Compound & Space group & System & Functional & Remark & Result \\
\hline
ordered Hf$_{0.5}$Zr$_{0.5}$O$_{2}$ & Pc & strontium-for-hafnium substitution paired with a carbon-for-oxygen substitution (Sr$_\text{Hf}$–C$_\text{O}$), alloy with ordered site occupancies, energetically preferred defect structure taken separately for each charge & hybrid DFT (HSE06) & not checked against measurements & V$_{rel}$ (q = 0) 18.0 Å3; biaxial strain coefficient of the formation energy, (001) plane, tensile strain positive, charge state q = 0 -381 meV/%; ∂E$_{form}$/∂ε for [100] uniaxial loading with free lateral relaxation, tensile strain positive, charge 0 -33 meV/% \\
β-Ga$_{2}$O$_{3}$ & C2/m & oxygen interstitial paired with a hafnium-for-gallium substitution (O$_\text{i}$–Hf$_\text{Ga}$), ground-state configuration in each charge state & DFT (r2SCAN) & not checked against measurements & charge-state -1 relaxation volume, Fermi level pinned to the valence band edge 18.4 Å3; relaxation volume for q = -1, E$_{F}$ at the CBM 11.2 Å3; linear strain dependence of the formation energy under in-plane biaxial tension on (001), defect charge -1, Fermi level pinned at the valence band edge -301 meV/%; strain derivative of the defect formation energy under uniaxial tension along [100], charge state -1, Fermi level at the VBM -50 meV/% \\
C & Fd-3m & Mg on C's site next to S on C's site, in its lowest form at each charge & DD-r2SCAN & - & V$_{rel}$ (q = 0) 16.1 Å3; biaxial strain coefficient of the formation energy, (001) plane, tensile strain positive, charge state q = 0 -843 meV/%; rate of change of the formation energy with uniaxial-stress tensile strain along [110], q = 0, lowest value over orientations -538 meV/%; dE_f/dε for uniaxial stress ∥ [110] (ε > 0 in tension, q = 0, max. over orientations) -296 meV/% \\
cubic GaP & - & gallium vacancy paired with a nitrogen-for-phosphorus substitution (V$_\text{Ga}$–N$_\text{P}$), ground-state configuration in each charge state & hybrid DFT (HSE06) & not checked against measurements & charge-state -3 relaxation volume, Fermi level pinned to the valence band edge -24.5 Å3; relaxation volume for q = -3, E$_{F}$ at the CBM -15.0 Å3; linear strain dependence of the formation energy under in-plane biaxial tension on (001), defect charge -3, Fermi level pinned at the valence band edge 153 meV/%; strain derivative of the defect formation energy for uniaxial stress along [110] (tensile strain positive), charge state -3, E$_{F}$ at the VBM, minimum over defect orientations 50 meV/%; max. dE_f/dε over orientations (uniaxial stress ∥ [110], tensile ε > 0, q = -3, E$_{F}$ = E$_{VBM}$) 99 meV/% \\
sinoite (Si$_{2}$N$_{2}$O) & - & boron-for-silicon substitution paired with an aluminum-for-silicon substitution (B$_\text{Si}$–Al$_\text{Si}$), ground-state configuration in each charge state & hybrid DFT (HSE06) & not checked against measurements & charge-state +1 relaxation volume, Fermi level pinned to the valence band edge -4.7 Å3; relaxation volume for q = +1, E$_{F}$ at the CBM 4.6 Å3 \\
polar orthorhombic HfO$_{2}$ & Pca2$_{1}$ & tantalum-for-hafnium substitution paired with a nitrogen-for-oxygen substitution (Ta$_\text{Hf}$–N$_\text{O}$), ground-state configuration in each charge state & DD-r2SCAN & not checked against measurements & V$_{rel}$ (q = 0) -1.5 Å3; biaxial strain coefficient of the formation energy, (001) plane, tensile strain positive, charge state q = 0 38 meV/%; ∂E$_{form}$/∂ε for [100] uniaxial loading with free lateral relaxation, tensile strain positive, charge 0 8 meV/% \\
wurtzite ZnO & P63mc & S on O's site next to a vacancy of Zn, in its lowest form at each charge & hybrid DFT (HSE06) & not checked against measurements & charge-state +1 relaxation volume, Fermi level pinned to the valence band edge 9.5 Å3; relaxation volume for q = +1, E$_{F}$ at the CBM 12.1 Å3; linear strain dependence of the formation energy under in-plane biaxial tension on (001), defect charge +1, Fermi level pinned at the valence band edge -114 meV/%; strain derivative of the defect formation energy for uniaxial stress along [100] (tensile strain positive), charge state +1, E$_{F}$ at the VBM, minimum over defect orientations -56 meV/%; max. dE_f/dε over orientations (uniaxial stress ∥ [100], tensile ε > 0, q = +1, E$_{F}$ = E$_{VBM}$) -1 meV/% \\
CaF2 & Fm-3m & Na on Ca's site next to interstitial H, in its lowest form at each charge & DFT (r2SCAN) & not checked against measurements & V$_{rel}$ (q = 0) 3.9 Å3; min. slope of formation energy vs. (001) biaxial tensile strain across orientational variants of the defect, charge 0 -68 meV/%; biaxial strain coefficient of the defect formation energy ((001) plane, tensile positive), highest value over all orientations, charge state 0 -13 meV/%; rate of change of the formation energy with uniaxial-stress tensile strain along [110], q = 0, lowest value over orientations -45 meV/%; dE_f/dε for uniaxial stress ∥ [110] (ε > 0 in tension, q = 0, max. over orientations) 9 meV/% \\
monoclinic ZrO$_{2}$ & - & interstitial fluorine paired with a gallium-for-zirconium substitution (F$_\text{i}$–Ga$_\text{Zr}$), ground-state configuration in each charge state & DD-r2SCAN & not checked against measurements & V$_{rel}$ (q = 0) 5.3 Å3; biaxial strain coefficient of the formation energy, (001) plane, tensile strain positive, charge state q = 0 181 meV/%; ∂E$_{form}$/∂ε for [100] uniaxial loading with free lateral relaxation, tensile strain positive, charge 0 -30 meV/% \\
theta-Al$_{2}$O$_{3}$ & C2/m & interstitial nickel (Ni$_\text{i}$), at the global minimum of its migration energy profile & hybrid DFT (HSE06) & not checked against measurements & V$_{rel}$ (q = 0) 11.8 Å3 \\
cubic IrAl & Pm$\bar{3}$m & interstitial iodine (I$_\text{i}$), lowest-energy site, I coordinated by 2 Al and 4 Ir, host Al pushed off lattice sites & DFT (r2SCAN) & the real crystal is probably full of vacancies, unlike this ideal one; rough, from a coarse k-mesh & V$_{rel}$ 43.2 Å3 \\
4H-SiC & - & carbon interstitial paired with a carbon antisite on the silicon site (C$_\text{i}$–C$_\text{Si}$), ground-state configuration in each charge state & hybrid DFT (HSE06) & not checked against measurements & charge-state +2 relaxation volume, Fermi level pinned to the valence band edge 0.2 Å3; relaxation volume for q = +2, E$_{F}$ at the CBM 1.0 Å3; linear strain dependence of the formation energy under in-plane biaxial tension on (001), defect charge +2, Fermi level pinned at the valence band edge -75 meV/%; strain derivative of the defect formation energy for uniaxial stress along [100] (tensile strain positive), charge state +2, E$_{F}$ at the VBM, minimum over defect orientations -105 meV/%; max. dE_f/dε over orientations (uniaxial stress ∥ [100], tensile ε > 0, q = +2, E$_{F}$ = E$_{VBM}$) 122 meV/% \\
cubic MgO & Fm$\bar{3}$m & interstitial helium (He$_\text{i}$), at the global minimum of its migration energy profile & hybrid DFT (HSE06) & not checked against measurements & V$_{rel}$ (q = 0) 6.7 Å3 \\
cubic BN & F$\bar{4}$3m & beryllium-for-boron substitution paired with a beryllium-for-boron substitution (Be$_\text{B}$–Be$_\text{B}$), ground-state configuration in each charge state & DD-r2SCAN & the spin is unsure; not checked against measurements & V$_{rel}$ (q = 0) 5.5 Å3; min. slope of formation energy vs. (001) biaxial tensile strain across orientational variants of the defect, charge 0 -249 meV/%; biaxial strain coefficient of the defect formation energy ((001) plane, tensile positive), highest value over all orientations, charge state 0 -163 meV/%; rate of change of the formation energy with uniaxial-stress tensile strain along [110], q = 0, lowest value over orientations -145 meV/%; dE_f/dε for uniaxial stress ∥ [110] (ε > 0 in tension, q = 0, max. over orientations) -16 meV/% \\
cubic BAs & F$\bar{4}$3m & boron vacancy paired with a silicon-for-arsenic substitution (V$_\text{B}$–Si$_\text{As}$), ground-state configuration in each charge state & DFT (r2SCAN) & not checked against measurements & V$_{rel}$ (q = 0) -1.9 Å3; biaxial strain coefficient of the formation energy, (001) plane, tensile strain positive, charge state q = 0 26 meV/%; rate of change of the formation energy with uniaxial-stress tensile strain along [110], q = 0, lowest value over orientations -6 meV/%; dE_f/dε for uniaxial stress ∥ [110] (ε > 0 in tension, q = 0, max. over orientations) 31 meV/% \\
CuAu-I ordered In$_{0.5}$Ga$_{0.5}$As & P$\bar{4}$m2 & iridium-for-gallium substitution (Ir$_\text{Ga}$), alloy with ordered site occupancies, energetically preferred defect structure taken separately for each charge & DFT (r2SCAN) & not checked against measurements & charge-state +1 relaxation volume, Fermi level pinned to the valence band edge -1.8 Å3; relaxation volume for q = +1, E$_{F}$ at the CBM 13.6 Å3; linear strain dependence of the formation energy under in-plane biaxial tension on (001), defect charge +1, Fermi level pinned at the valence band edge -52 meV/%; minimum strain derivative of the defect formation energy over orientations, uniaxial tension along [100] of the tetragonal cell, charge state +1, Fermi level at the VBM -56 meV/%; maximum strain derivative of the defect formation energy over orientations, uniaxial tension along [100] of the tetragonal cell, charge state +1, Fermi level at the VBM 4 meV/% \\
α-quartz SiO$_{2}$ & - & interstitial hydrogen paired with a gallium-for-silicon substitution (H$_\text{i}$–Ga$_\text{Si}$), ground-state configuration in each charge state & DFT (r2SCAN) & not checked against measurements & V$_{rel}$ (q = 0) 10.5 Å3; biaxial strain coefficient of the formation energy, (001) plane, tensile strain positive, charge state q = 0 -53 meV/%; rate of change of the formation energy with uniaxial-stress tensile strain along [100], q = 0, lowest value over orientations -42 meV/%; dE_f/dε for uniaxial stress ∥ [100] (ε > 0 in tension, q = 0, max. over orientations) 0 meV/% \\
cubic Y$_{2}$O$_{3}$ & Ia$\bar{3}$ & interstitial hydrogen paired with a germanium-for-yttrium substitution (H$_\text{i}$–Ge$_\text{Y}$), ground-state configuration in each charge state & DD-r2SCAN & the pair may not be bound; not checked against measurements & charge-state -2 relaxation volume, Fermi level pinned to the valence band edge 10.7 Å3; relaxation volume for q = -2, E$_{F}$ at the CBM 1.3 Å3; biaxial strain coefficient of the defect formation energy ((001) plane, tensile positive), lowest value over all orientations, charge state -2, Fermi energy at the valence-band edge -129 meV/%; biaxial strain coefficient of the defect formation energy ((001) plane, tensile positive), highest value over all orientations, charge state -2, Fermi energy at the valence-band edge -82 meV/%; strain derivative of the defect formation energy for uniaxial stress along [110] (tensile strain positive), charge state -2, E$_{F}$ at the VBM, minimum over defect orientations -82 meV/%; max. dE_f/dε over orientations (uniaxial stress ∥ [110], tensile ε > 0, q = -2, E$_{F}$ = E$_{VBM}$) 15 meV/% \\
Cu & Fm-3m & Br migration by the interstitial mechanism, on the way Br takes a site of Cu and pushes that atom out, at the highest saddle for diffusion in three dimensions, Br next to 12 Cu, host Cu displaced off the lattice sites & DFT (r2SCAN) & rough, from a coarse k-mesh & V$_{rel}$ 34.8 Å3 \\
tetragonal Ta & P4$_{2}$/mnm & hydrogen interstitial migration, at the highest-energy saddle point for 3D diffusion, H coordinated by 3 Ta & DFT (r2SCAN) & rough, from a coarse k-mesh & V$_{rel}$ 3.4 Å3 \\
TiAl & P4/mmm & Ar trapped at a vacancy of Ti, Ar next to 4 Ti and 8 Al & DFT (r2SCAN) & run without spin, though r2SCAN would give the crystal moments; rough, from a coarse k-mesh & V$_{rel}$ 11.2 Å3 \\
bixbyite In$_{2}$O$_{3}$ & Ia$\bar{3}$ & oxygen vacancy paired with a zinc-for-indium substitution (V$_\text{O}$–Zn$_\text{In}$), ground-state configuration in each charge state & DFT (r2SCAN) & not checked against measurements & charge-state +1 relaxation volume, Fermi level pinned to the valence band edge -2.0 Å3; relaxation volume for q = +1, E$_{F}$ at the CBM 3.4 Å3; biaxial strain coefficient of the defect formation energy ((001) plane, tensile positive), lowest value over all orientations, charge state +1, Fermi energy at the valence-band edge 16 meV/%; biaxial strain coefficient of the defect formation energy ((001) plane, tensile positive), highest value over all orientations, charge state +1, Fermi energy at the valence-band edge 27 meV/%; strain derivative of the defect formation energy for uniaxial stress along [110] (tensile strain positive), charge state +1, E$_{F}$ at the VBM, minimum over defect orientations -25 meV/%; max. dE_f/dε over orientations (uniaxial stress ∥ [110], tensile ε > 0, q = +1, E$_{F}$ = E$_{VBM}$) 38 meV/% \\
rock-salt TiN & - & beryllium-for-titanium substitution (Be$_\text{Ti}$) & RPBE & not checked against measurements & V$_{rel}$ -2.7 Å3; dE_f/dε for biaxial strain in the (001) plane, tension positive 68 meV/%; strain coefficient of the formation energy for uniaxial stress along [100], tension positive 28 meV/% \\
α-GaN & - & magnesium-for-gallium substitution paired with a cadmium-for-gallium substitution (Mg$_\text{Ga}$–Cd$_\text{Ga}$), ground-state configuration in each charge state & DD-r2SCAN & not checked against measurements & V$_{rel}$ (q = 0) 11.9 Å3; biaxial strain coefficient of the formation energy, (001) plane, tensile strain positive, charge state q = 0 -276 meV/%; rate of change of the formation energy with uniaxial-stress tensile strain along [100], q = 0, lowest value over orientations -129 meV/%; dE_f/dε for uniaxial stress ∥ [100] (ε > 0 in tension, q = 0, max. over orientations) -75 meV/% \\